Simulation summary

Q: What does DFT-PBEsol give for FeIr₄ (C2/m)?
A: The theoretical VBM–CBM gap is 0.00 eV.